Simulation summary

Within PBE+D3, BiCl3 (bismuth chloride) in No. 162 is found to have a calculated band gap of 2.91 eV.

Within PBEsol, Na2SnPbI6 in No. 83 (remark: doubtful: it includes the strain energy of another functional's geometry) is found to have a formation energy of -0.91 eV/atom.

Ni3Pd in No. 225 (pressurized to 7.5 GPa) was studied in r2SCAN, where its volume equals 11.4 Å³/atom.

Within PBEsol, K2WAgBr6 in No. 225 is found to have a volume of 29.5 Å³/atom.